Calculated properties

r2SCAN+D3(BJ) gives a nanosheet of SbP (+1.5% in-plane biaxial strain) (remark: doubtful) an electron affinity (EA) of 4.0 eV.

SCAN predicts that a nanosheet of Bi₂Te₃ has an electron affinity (EA) of 4.5 eV.

PBEsol predicts that a nanosheet of SnBiSbTe₄ has an electron affinity (EA) of 4.3 eV.

HSE03 predicts that a sheet of CdPbO2 (-2% biaxial strain in its plane) (remark: doubtful) has an electron affinity (EA) of 2.5 eV.

r2SCAN gives a nanosheet of MoS₂ (+1.6% in-plane biaxial strain) an electron affinity (EA) of 4.7 eV.

r2SCAN predicts that a nanosheet of ordered GeS₁.₅Se₀.₅ (remark: doubtful) has an electron affinity (EA) of 5.6 eV.

PBE predicts that a sheet of WMoO4 has an electron affinity (EA) of 5.4 eV.

PW91 gives a nanosheet of PbSn₃O₄ (remark: doubtful) an electron affinity (EA) of 2.1 eV.